Calculated properties

| crystal | symmetry | system | theory | unrelaxed formation energy [eV] |
|---|---|---|---|---|
| Cu1 In1 La1 | P-62m, #189 | neutral copper-site vacancy (V_Cu), under Cu-rich growth conditions, lattice site 2d (1/3, 2/3, 0.5) | DFT-r2SCAN | 0.48 |